First-principles data

Ta4VNi (space group Amm2)
functional: DFT-LDA
remark: doubtful: it includes the strain energy of another functional's geometry
E_mix (ref. V₅Ni and Ta₅Ni, both Cmmm): 7.922 meV/atom

C₃Mo₈P (space group P422)
functional: optB88-vdW
near-Fermi-level density of states (DOS, window half-width ≈ 0.4 eV): 0.691 states/eV per atom

AlB₇Sb₈ (space group Imm2)
functional: LAK
me*: 0.24 mₑ

TlSe-type InTe₂Tl, point defect Sn(In), 12.5% Sn
functional: DFT (PBEsol)
calculated gap between the highest occupied and lowest unoccupied levels: 0.000 eV

ordered Cd₀.₅Zn₀.₅SiAs₂ (space group I4̄), point defect Tl(Cd), 1 in 5
functional: DFT (PBEsol)
calculated largest spacing between adjacent energy levels near the Fermi level: 0.691 eV
calculated gap between the highest occupied and lowest unoccupied levels: 0.000 eV

Ba-Ag-Cu compound Ba₂AgCu (space group R3m), (112̄0) surface plane, 4.6 Å film
functional: AM05
calculated band gap: 0.00 eV

CMg₂OSc₆ (space group Fm3̄m), point defect Cd(Mg), 1 in 6
functional: r2SCAN+SOC
near-Fermi-level density of states (DOS, window half-width ≈ 0.4 eV): 0.760 states/eV per atom

Ru-Ni-Cu compound RuNi₂Cu₂ (space group R3̄m), (112̄0) surface plane, 6.4 Å film
functional: DFT (r2SCAN)
remark: doubtful
electron work function: 4.45 eV

W-Pt compound WPt₃ (space group P6₃/mmc)
functional: DFT (PBEsol)
atomic volume: 15.1 Å³/atom

Nb₄O₅ (niobium oxide) (space group P4₂/nmc), point defect C(O) (site 2 of 2), 1 in 20
functional: DFT (PBEsol)
substitutional energy: 5.53 eV

V2MoMn (space group Fm-3m), (110) surface, 10.4 Å film
functional: DFT (PBEsol)
surface formation energy: 3.21 J/m2

AuInSb (gold indium antimonide) (space group P3m1), (112̄0) surface plane, 12.2 Å film
functional: SOGGA
calculated band gap: 0.00 eV

Zr-Cu-Ga compound ZrCuGa (space group P6̄m2), (112̄0) surface plane, 4.1 Å film
functional: hybrid DFT (HSE06)
remark: doubtful: it includes the strain energy of another functional's geometry
surface formation energy: 1.81 J/m2

rhombohedral Bi, point defect Ge(Bi), 1 in 32
functional: LAK
remark: doubtful
near-Fermi-level density of states (DOS, window half-width ≈ 0.4 eV): 0.203 states/eV per atom

RuB (space group Immm), (100) surface, 4.3 Å film
functional: DFT (PBEsol)
calculated band gap: 0.00 eV

BaMgSi (space group Pnma), (010) surface, 7.1 Å film
functional: HISS+SOC
calculated band gap: 0.20 eV